Simulation summary

- B6N3AsP2 in No. 157: GGA-PBE (remark: doubtful) electron effective mass m* 0.48 mₑ
- Y4Ti3SnO14 in No. 166: GGA-PBE (remark: doubtful) electron effective mass m* 1.76 mₑ
- MgCd2Cl6 in No. 162, isolated sheet, 3-layer stack: PBE+D3(BJ) electron effective mass m* 0.41 mₑ
- Si3GeO8 in P3: GGA-PBE electron effective mass m* 0.64 mₑ
- CdMnBr4, isolated sheet: GGA-PBEsol electron effective mass m* 0.67 mₑ
- BiSb3Se2Te4 in No. 6, isolated sheet, 1 ML: PBE+D3(BJ) electron effective mass m* 0.10 mₑ
- LiNH2O3 in No. 14: r²SCAN (remark: doubtful) electron effective mass m* 7.44 mₑ
- alpha-platinum(IV) oxide in No. 164: PBE+D3(BJ) electron effective mass m* 0.93 mₑ
- PbSn4SeTe4 in No. 107: GGA-PBE (remark: doubtful: the gap is so narrow that the bands may be inverted) electron effective mass m* 0.47 mₑ
- ordered SnSe1.75S0.25 in No. 156: r2SCAN+D3(BJ) electron effective mass m* 0.60 mₑ
- KNa3Te2O6 in P-3: SCAN electron effective mass m* 1.48 mₑ
- WMoS3Se in Cm: GLLB-SC (remark: doubtful) electron effective mass m* 0.71 mₑ
- La8O4SeS7 in No. 1: PBEsol+D3(BJ) (remark: doubtful) electron effective mass m* 1.49 mₑ
- CaMgH4 in No. 11: GGA-PBE electron effective mass m* 0.79 mₑ
- ScAl2In3N6 in P2/m: r²SCAN electron effective mass m* 0.20 mₑ
- Sn3GeS4Se4 in P3m1, sheet, 2 layers: PBE+D3(BJ) electron effective mass m* 0.36 mₑ
- Sn3S2Se4 in No. 12: r2SCAN+D3(BJ) (remark: doubtful) electron effective mass m* 0.38 mₑ
- CsKMnH6 in No. 216: GGA-PBEsol electron effective mass m* 2.91 mₑ
- ordered HfSi0.5Ge0.5O4 in No. 2: GGA-PBE electron effective mass m* 0.60 mₑ
- BiSbSe2Te in No. 160: r2SCAN+rVV10 electron effective mass m* 0.15 mₑ
- pyrochlore lanthanum zirconate: GGA-PBE electron effective mass m* 1.03 mₑ
- ordered SnGeTe0.5S2.5 in No. 4: rVV10 electron effective mass m* 0.90 mₑ
- Zn2Ni2TiSiO8 in Imm2: GGA-PBEsol electron effective mass m* 1.87 mₑ
- barium metatantalate in No. 55: GGA-PBEsol (remark: doubtful) electron effective mass m* 2.15 mₑ